AuAlO2 (Pna21)
functional: PBEsol
hole eff. mass (directional harmonic avg.): 0.909 m_e
G$_H$: 31.29 GPa
polycrystalline Young's modulus (Hill): 78.08 GPa
Voigt-Reuss-Hill Poisson ratio ν$_{VRH}$: 0.247
polycrystalline longitudinal elastic wave velocity v$_l$: 3.678 km s⁻¹

BaAgBiS3 (P21/m)
functional: SCAN+rVV10
electron effective mass: 0.39 m_e

Na4AuBr3 (Cmmm)
functional: HSE06
ρ$_{calc}$: 4.026 g/cm³
nearest-neighbor distance averaged over all atoms: 2.992 Å
a-axis length: 8.543 Å
cell parameter along the b axis: 12.06 Å
c: 4.231 Å
average distance from the Na site to its 6 nearest neighbors: 3.010 Å

VTaCSe2 (P3m1), +1.5% biaxial strain in the (11-20) plane
functional: r2SCAN+SOC
DOS within ~0.2 eV of E$_F$: 0.228 states/eV per atom

monoclinic La1 Mo2 N6 Y1 (Pm, monoclinic), -1.2% uniaxial strain along [001]
functional: r2SCAN
lowest zone-centre optic mode frequency (negative when imaginary): 53.63 cm⁻¹
average ε$_∞$: 7.232
long-wavelength index of refraction (isotropic average): 2.689

germanane (germanium monohydride) (P$\bar{3}$m1, trigonal)
functional: r2SCAN+rVV10
ρ$_{calc}$: 3.600 g/cm³
nearest-neighbor distance averaged over all atoms: 1.535 Å
a-axis length: 4.011 Å
c: 4.876 Å
mean radius of the first coordination shell around the germanium site: 1.535 Å

orthorhombic Hf1 O2 Sc2 (Immm, orthorhombic), on the lattice of Sc2HfN2
functional: HSE06
DOS within ~0.2 eV of E$_F$: 0.522 states/eV per atom

Pd2AuIn4 (C2/m), +4.5% shear strain between [010] and [001]
functional: r2SCAN
DOS within ~0.2 eV of E$_F$: 0.385 states/eV per atom
strain-induced change in total energy: 4.486 meV per atom
shear stress: 1.447 GPa

tetragonal Al5 Pt1 Rh4 (P4/mmm, tetragonal)
functional: PBEsol
bulk modulus K: 210 GPa

orthorhombic Br5 Cl1 Cs2 Sn2 (Pmc2$_1$, orthorhombic)
functional: PET-OMAD-S+D3(BJ) (machine-learned potential)
formation energy from the elements: -1.5 eV atom⁻¹

monoclinic As1 N1 Sr2 Zn1 (P2$_1$/m, monoclinic)
functional: DD-RSH-CAM
calculated minimum direct energy gap: 1.762 eV

FeAu2Cu (P4/mmm)
functional: HSE06
DOS within ~0.2 eV of E$_F$: 0.311 states/eV per atom
spin polarisation in the vicinity of the Fermi level: -21.71 %
maximum spin magnetic moment on a single atom: 3.447 Bohr magnetons